DFT results

Compound & Case & Method & Remark & Result \\
\hline
gaseous Zr(NMe2)2 & name: bis(dimethylamido)zirconium & r2SCAN-D4//ωB97X-D3(BJ) & not checked against measurements & first VDE of the corresponding monoanion 0.35 eV \\
gaseous SiH2=NH & name: silanimine & r2SCAN-D4//ωB97X-D3(BJ) & not checked against measurements & first VDE of the corresponding monoanion 1.24 eV \\
gaseous WF3Cl & name: chlorotrifluorotungsten & r2SCAN-D4//ωB97X-D3(BJ) & not checked against measurements & first VDE of the corresponding monoanion 2.38 eV \\
gaseous Rh(PF3)2 & name: bis(trifluorophosphine)rhodium & B2GP-PLYP-D3(BJ)//ωB97X-D3(BJ) & not checked against measurements; an electronic state is unsure & first VDE of the corresponding monoanion 3.73 eV \\
gaseous GaCl(NH3) & name: amminechlorogallium & B2GP-PLYP-D3(BJ)//ωB97X-D3(BJ) & not checked against measurements; the ion is at best metastable & anion vertical detachment energy (anion consists of loosely bound fragments) 0.45 eV \\
gaseous ReO2(OMe) & name: methoxodioxorhenium & ωB97M-V//ωB97X-D3(BJ) & not checked against measurements; spin-contaminated & first VDE of the corresponding monoanion 2.37 eV \\
gaseous LaCp & name: (cyclopentadienyl)lanthanum & CCSD(T)//ωB97X-D3(BJ) & not checked against measurements; spin-contaminated & first VDE of the corresponding monoanion 0.75 eV \\
gaseous IrCp(CNMe) & name: (cyclopentadienyl)(methyl isocyanide)iridium & ωB97M-V//ωB97X-D3(BJ) & not checked against measurements; spin-contaminated & first VDE of the corresponding monoanion 1.63 eV \\